Calculated properties

Formula & Method & Remark & Result \\
\hline
trigonal PtSe2(0001)/hexagonal Nb3Te4(11-20) & r²SCAN+rVV10 & - & ideal work of separation (W_sep) 0.265 J m⁻²; minimum interfacial distance 2.65 Å; contact potential difference (CPD) 0.426 eV \\
tetragonal Zr2Si(001)/cubic TaN(100), coincidence cell 2 & r²SCAN+rVV10 & - & ideal work of separation (W_sep) 3.58 J m⁻²; minimum interfacial distance 1.83 Å; contact potential difference (CPD) 0.992 eV \\
tetragonal CdSiAs2(110)/trigonal CaCd2Sb2(0001) & r²SCAN+rVV10 & - & ideal work of separation (W_sep) 0.594 J m⁻²; minimum interfacial distance 2.60 Å; interfacial dipole energy 0.784 eV \\
tetragonal MnIr(110)/tetragonal Sm2O2Te(102) & r²SCAN+rVV10 & this method failed a lab check: work of separation & ideal work of separation (W_sep) 1.62 J m⁻² \\
bcc Na(110)/hexagonal MnBi(10-10) & r²SCAN+rVV10 & - & ideal work of separation (W_sep) 1.13 J m⁻²; minimum interfacial distance 3.13 Å; contact potential difference (CPD) -1.52 eV \\
hexagonal BaAgSb(10-10)/cubic antiperovskite Ca3PN(100) & r²SCAN+rVV10 & - & ideal work of separation (W_sep) 1.29 J m⁻²; minimum interfacial distance 2.34 Å; interfacial dipole energy 0.922 eV \\
tetragonal Sr2Nb5O9(001)/hexagonal WC(10-10) & r²SCAN+rVV10 & - & ideal work of separation (W_sep) 2.94 J m⁻²; minimum interfacial distance 2.27 Å; contact potential difference (CPD) -2.80 eV \\
bcc Na(110)/orthorhombic NbB(001), coincidence cell 4 & r²SCAN+rVV10 & - & ideal work of separation (W_sep) 1.15 J m⁻²; minimum interfacial distance 2.79 Å; contact potential difference (CPD) -0.470 eV \\